DFT results

- Ca$_2$ZnBiAs (P2$_1$/m, no. 11): r2SCAN+rVV10 elastic tensor component C$_{46}$ 0.6 GPa
- Zr3TaRu4 (R-3m): r2SCAN elastic tensor component C$_{11}$ 315 GPa, elastic tensor component C$_{12}$ 151 GPa, elastic tensor component C$_{13}$ 161 GPa, elastic tensor component C$_{33}$ 304 GPa, elastic tensor component C$_{44}$ 92.1 GPa, elastic tensor component C$_{14}$ 15.1 GPa
- IrSi3P3 (P21): r2SCAN elastic tensor component C$_{11}$ 304 GPa, elastic tensor component C$_{12}$ 41.6 GPa, elastic tensor component C$_{13}$ 77.1 GPa, elastic tensor component C$_{22}$ 326 GPa, elastic tensor component C$_{23}$ 61.2 GPa, elastic tensor component C$_{33}$ 309 GPa
- YCI (C2/m): r2SCAN+rVV10 elastic tensor component C$_{46}$ -0.3 GPa